DFT results

According to PBEsol on r2SCAN+rVV10 geometries, perovskite CaSnO3 (stress-free, space group Pnma, pseudocubic axes a ≤ b ≤ c) (remark: not checked against measurements) has a mean Z*aa(O) of -2.19 e, a mean Born charge of oxygen in the b direction of -2.23 e and a Born effective charge along c averaged over all O ions of -2.23 e.

According to PBEsol on r2SCAN+rVV10 geometries, anatase TiO2 with 1 Al for Ti and 1 F for O in 8 formula units (lowest arrangement found, stress-free, space group Cm, the ideal anatase cell's axes a ≤ b) (remark: not checked against measurements) has a mean Z*aa(O) of -2.92 e, a mean Born charge of oxygen in the b direction of -3.16 e, a Born effective charge along c averaged over all O ions of -2.62 e, a mean Z*aa(F) of -2.18 e, a mean Born charge of fluorine in the b direction of -0.78 e and a Born effective charge along c averaged over all F ions of -1.63 e.

At the PBEsol on r2SCAN+rVV10 geometries level, oxygen-deficient Ga-doped rutile TiO₂ (2 Ti-site Ga and 1 O vacancy in 8 f.u.) (lowest-energy configuration found, (101) film coherently strained to SnO₂, space group P1, ideal rutile axes) (remark: not checked against measurements; for one orientation of the dopants) shows a mean Z*aa(O) of -2.45 e, a mean Born charge of oxygen in the b direction of -2.58 e and a Born effective charge along c averaged over all O ions of -3.08 e.

At the PBEsol on r2SCAN+rVV10 geometries level, oxygen-deficient Y-doped rutile TiO₂ (2 Ti-site Y and 1 O vacancy in 8 f.u.) (lowest arrangement found, (110) film clamped to the lattice of SnO2, space group Imm2, the ideal rutile cell's axes a ≤ b) (remark: not checked against measurements; for one orientation of the dopants) shows a mean Z*aa(O) of -2.62 e, a mean Born charge of oxygen in the b direction of -2.62 e and a Born effective charge along c averaged over all O ions of -2.99 e.

At the PBEsol on r2SCAN+rVV10 geometries level, Sr₂SnO₄ in the Ruddlesden-Popper structure (P42/ncm space group, no applied stress, a ≤ b in the frame of the ideal RP cell) (remark: not checked against measurements) shows a mean Z*aa(O) of -2.26 e, a mean Born charge of oxygen in the b direction of -2.26 e and a Born effective charge along c averaged over all O ions of -2.21 e.

According to PBEsol on r2SCAN+rVV10 geometries, anatase TiO2 with 3 Hf for Ti in 8 formula units (one quasi-random cell, stress-free, space group P2, the ideal anatase cell's axes a ≤ b) (remark: not checked against measurements) has a mean Z*aa(O) of -3.01 e, a mean Born charge of oxygen in the b direction of -3.01 e and a Born effective charge along c averaged over all O ions of -2.67 e.

At the PBEsol on r2SCAN+rVV10 geometries level, oxygen-deficient Er-doped rutile TiO₂ (2 Ti-site Er and 1 O vacancy in 12 f.u.) (lowest-energy configuration found, zero stress, space group Pm, axes of the ideal rutile cell with a ≤ b) (remark: not checked against measurements; the rutile cell can't hold a distortion that may lower it; its symmetry isn't settled) shows a mean Z*aa(O) of -2.71 e, a mean Born charge of oxygen in the b direction of -2.71 e and a Born effective charge along c averaged over all O ions of -3.14 e.

According to PBEsol on r2SCAN+rVV10 geometries, perovskite LaScO3 ((001) film at 0% biaxial strain, space group Pnma, pseudocubic axes a ≤ b) (remark: not checked against measurements) has a mean Z*aa(O) of -2.79 e, a mean Born charge of oxygen in the b direction of -2.67 e and a Born effective charge along c averaged over all O ions of -2.79 e.

According to PBEsol on r2SCAN+rVV10 geometries, a (110) superlattice of rutile TiO2 and SnO2 (3 and 1 cation planes in turn, stress-free, space group P1, the ideal rutile cell's axes a ≤ b) (remark: not checked against measurements; the rutile cell can't hold a distortion that may lower it) has a mean Z*aa(O) of -2.68 e, a mean Born charge of oxygen in the b direction of -2.65 e and a Born effective charge along c averaged over all O ions of -3.32 e.

According to PBEsol on r2SCAN+rVV10 geometries, oxygen-deficient Al-doped rutile TiO₂ (2 Ti-site Al and 1 O vacancy in 16 f.u.) ((101) epilayer, -1% biaxial strain, most stable atomic arrangement identified, sp. gr. P1, crystallographic axes of ideal rutile) (remark: not checked against measurements; the rutile cell can't hold a distortion that may lower it; for one orientation of the dopants) has a mean Z*aa(O) of -2.77 e, a mean Born charge of oxygen in the b direction of -2.75 e and a Born effective charge along c averaged over all O ions of -3.43 e.

At the PBEsol on r2SCAN+rVV10 geometries level, a (001) superlattice of rutile TiO2 and HfO2 (2 and 2 cation planes in turn, stress-free, space group I-4, the ideal rutile cell's axes a ≤ b) (remark: not checked against measurements; functionals give different space groups) shows a mean Z*aa(O) of -2.91 e, a mean Born charge of oxygen in the b direction of -2.91 e and a Born effective charge along c averaged over all O ions of -3.40 e.

At the PBEsol on r2SCAN+rVV10 geometries level, perovskite-structured SrTiO₃ (P1 phase, (110) film, biaxial strain of +0.5%, a ≤ b in pseudocubic notation) (remark: not checked against measurements; its symmetry isn't settled) shows a mean Z*aa(O) of -3.23 e, a mean Born charge of oxygen in the b direction of -3.22 e and a Born effective charge along c averaged over all O ions of -3.13 e.

According to PBEsol on r2SCAN+rVV10 geometries, rutile TiO2 with 2 Al for Ti and 1 O vacancy in 8 formula units (lowest arrangement found, stress-free, space group Cm, the ideal rutile cell's axes a ≤ b) (remark: not checked against measurements; a lower form of the rutile cell exists) has a mean Z*aa(O) of -2.54 e, a mean Born charge of oxygen in the b direction of -2.54 e and a Born effective charge along c averaged over all O ions of -3.02 e.

According to PBEsol on r2SCAN+rVV10 geometries, a rutile TiO₂ supercell (8 formula units) with 1 Sn substituting for Ti (stress-free, space group C2/m, the ideal rutile cell's axes a ≤ b) (remark: not checked against measurements) has a mean Z*aa(O) of -2.95 e, a mean Born charge of oxygen in the b direction of -2.95 e and a Born effective charge along c averaged over all O ions of -3.56 e.

According to PBEsol on r2SCAN+rVV10 geometries, an anatase TiO₂ supercell of 8 formula units with 2 In substituting for Ti and 2 Cl for O (minimum-energy configuration among those tried, stress σ = 0, SG Cm, ideal anatase axes a ≤ b) (remark: not checked against measurements; the anatase cell is probably only metastable) has a mean Z*aa(O) of -2.87 e, a mean Born charge of oxygen in the b direction of -2.18 e, a Born effective charge along c averaged over all O ions of -2.54 e, a mean Z*aa(Cl) of -0.53 e, a mean Born charge of chlorine in the b direction of -1.64 e and a Born effective charge along c averaged over all Cl ions of -1.20 e.

At the PBEsol on r2SCAN+rVV10 geometries level, a (001)-oriented anatase TiO₂/HfO₂ superlattice (3 and 1 cation planes in turn, stress-free, space group C2, the ideal anatase cell's axes a ≤ b) (remark: not checked against measurements; its symmetry isn't settled) shows a mean Z*aa(O) of -3.06 e, a mean Born charge of oxygen in the b direction of -3.06 e and a Born effective charge along c averaged over all O ions of -2.72 e.

According to PBEsol on r2SCAN+rVV10 geometries, perovskite SrHfO3 with 1 Y for Hf and 1 Nb for Hf in 8 formula units (lowest arrangement found, stress-free, space group P-1, pseudocubic axes a ≤ b ≤ c) (remark: not checked against measurements) has a mean Z*aa(O) of -2.74 e, a mean Born charge of oxygen in the b direction of -2.77 e and a Born effective charge along c averaged over all O ions of -2.73 e.

According to PBEsol on r2SCAN+rVV10 geometries, perovskite-structured CaHfO₃ (film orientation: (001), biaxial strain: +1%, SG: P21/m, axes: pseudocubic, a ≤ b) (remark: not checked against measurements) has a mean Z*aa(O) of -2.69 e, a mean Born charge of oxygen in the b direction of -2.64 e and a Born effective charge along c averaged over all O ions of -2.70 e.

According to PBEsol on r2SCAN+rVV10 geometries, Ruddlesden-Popper Sr3Hf2O7 (stress-free, space group Cmc21, the ideal Ruddlesden-Popper cell's axes a ≤ b) (remark: not checked against measurements) has a mean Z*aa(O) of -2.65 e, a mean Born charge of oxygen in the b direction of -2.65 e and a Born effective charge along c averaged over all O ions of -2.61 e.

According to PBEsol on r2SCAN+rVV10 geometries, oxygen-deficient Y-doped rutile TiO₂ (2 Ti-site Y and 1 O vacancy in 8 f.u.) (stress-free Imm2 phase, lowest-energy configuration sampled, parent rutile axes ordered a ≤ b) (remark: not checked against measurements) has a mean Z*aa(O) of -2.60 e, a mean Born charge of oxygen in the b direction of -2.60 e and a Born effective charge along c averaged over all O ions of -2.99 e.

At the PBEsol on r2SCAN+rVV10 geometries level, perovskite-structured SrHfO₃ ((111) film at 0% biaxial strain, space group Pnma, pseudocubic axes a ≤ b ≤ c) (remark: not checked against measurements) shows a mean Z*aa(O) of -2.73 e, a mean Born charge of oxygen in the b direction of -2.75 e and a Born effective charge along c averaged over all O ions of -2.75 e.

According to PBEsol on r2SCAN+rVV10 geometries, a rutile-based superlattice of TiO₂ and SnO₂ layered parallel to the (001) plane (5 and 1 cation planes in turn, stress-free, space group Cmcm, the ideal rutile cell's axes a ≤ b) (remark: not checked against measurements; the rutile cell can't hold a distortion that may lower it) has a mean Z*aa(O) of -2.92 e, a mean Born charge of oxygen in the b direction of -2.92 e and a Born effective charge along c averaged over all O ions of -3.46 e.

According to PBEsol on r2SCAN+rVV10 geometries, SrTiO₃ in the perovskite structure with 1 La and 1 Al substituting for Sr and Ti, respectively, per 4 f.u. (lowest arrangement found, (111) film at 0% biaxial strain, space group P1, pseudocubic axes a ≤ b ≤ c) (remark: not checked against measurements; for one orientation of the dopants) has a mean Z*aa(O) of -2.90 e, a mean Born charge of oxygen in the b direction of -2.97 e and a Born effective charge along c averaged over all O ions of -2.97 e.

According to PBEsol on r2SCAN+rVV10 geometries, perovskite SrTiO₃ with 1 Bi and 1 Li both substituting for Sr per 4 formula units (configuration: lowest-energy found, stress: none, space group: Pm, axes: pseudocubic (a ≤ b ≤ c)) (remark: not checked against measurements) has a mean Z*aa(O) of -3.04 e, a mean Born charge of oxygen in the b direction of -3.02 e and a Born effective charge along c averaged over all O ions of -2.73 e.

At the PBEsol on r2SCAN+rVV10 geometries level, a rutile TiO₂ supercell (8 formula units) with 1 Hf substituting for Ti ((110)-oriented film under 0% epitaxial strain, C2/m symmetry, axes of the ideal rutile cell, a ≤ b) (remark: not checked against measurements; for one orientation of the dopants) shows a mean Z*aa(O) of -3.00 e, a mean Born charge of oxygen in the b direction of -3.00 e and a Born effective charge along c averaged over all O ions of -3.67 e.

At the PBEsol on r2SCAN+rVV10 geometries level, perovskite-structured NdLuO₃ (space group 62 (Pnma), zero applied stress, pseudo-cubic basis with c ≥ b ≥ a) (remark: not checked against measurements) shows a mean Z*aa(O) of -2.67 e, a mean Born charge of oxygen in the b direction of -2.67 e and a Born effective charge along c averaged over all O ions of -2.43 e.

According to PBEsol on r2SCAN+rVV10 geometries, the Ruddlesden-Popper phase Sr₂TiO₄ with 2 La-for-Sr and 2 Sc-for-Ti substitutions per 4 formula units (lowest arrangement found, stress-free, space group Pc, the ideal Ruddlesden-Popper cell's axes a ≤ b) (remark: not checked against measurements) has a mean Z*aa(O) of -2.72 e, a mean Born charge of oxygen in the b direction of -2.72 e and a Born effective charge along c averaged over all O ions of -2.64 e.

At the PBEsol on r2SCAN+rVV10 geometries level, rutile TiO₂ with 4 Ti replaced by Ga and 4 by Sb in a supercell of 8 formula units (zero-stress geometry in P4̄21m, lowest-energy atomic arrangement found, directions of the perfect rutile cell, taking a ≤ b) (remark: not checked against measurements) shows a mean Z*aa(O) of -2.04 e, a mean Born charge of oxygen in the b direction of -2.04 e and a Born effective charge along c averaged over all O ions of -2.18 e.

At the PBEsol on r2SCAN+rVV10 geometries level, TiO₂ (anatase, 12 f.u.) with 2 of the Ti sites occupied by Sc and 1 of the O sites vacant (minimum-energy configuration among those examined, symmetry P1, at zero applied stress, ideal anatase axes ordered a ≤ b) (remark: not checked against measurements) shows a mean Z*aa(O) of -3.06 e, a mean Born charge of oxygen in the b direction of -2.71 e and a Born effective charge along c averaged over all O ions of -2.70 e.

At the PBEsol on r2SCAN+rVV10 geometries level, an anatase cell of 8 TiO₂ units with gallium replacing 1 of the titanium atoms and 1 H in the interstices (minimum-energy configuration among those examined, symmetry P1, at zero applied stress, ideal anatase axes ordered a ≤ b) (remark: not checked against measurements) shows a mean Z*aa(O) of -3.12 e, a mean Born charge of oxygen in the b direction of -2.95 e, a Born effective charge along c averaged over all O ions of -2.62 e, a mean Z*aa(H) of 0.80 e, a mean Born charge of hydrogen in the b direction of 0.43 e and a Born effective charge along c averaged over all H ions of 0.45 e.

According to PBEsol on r2SCAN+rVV10 geometries, anatase TiO2 with 1 Pb for Ti and 2 interstitial H in 8 formula units (lowest arrangement found, stress-free, space group P2, the ideal anatase cell's axes a ≤ b) (remark: not checked against measurements) has a mean Z*aa(O) of -2.94 e, a mean Born charge of oxygen in the b direction of -2.94 e, a Born effective charge along c averaged over all O ions of -2.71 e, a mean Z*aa(H) of 0.61 e, a mean Born charge of hydrogen in the b direction of 0.61 e and a Born effective charge along c averaged over all H ions of 0.33 e.

At the PBEsol on r2SCAN+rVV10 geometries level, perovskite SrSnO3 (stress-free, space group Pnma, pseudocubic axes a ≤ b ≤ c) (remark: not checked against measurements) shows a mean Z*aa(O) of -2.26 e, a mean Born charge of oxygen in the b direction of -2.28 e and a Born effective charge along c averaged over all O ions of -2.28 e.